First-principles data

1. AlB2N3 [I-4m2], +2.25% biaxial strain in the (110) plane: GGA-PBEsol volume per atom 7.5 Å3/atom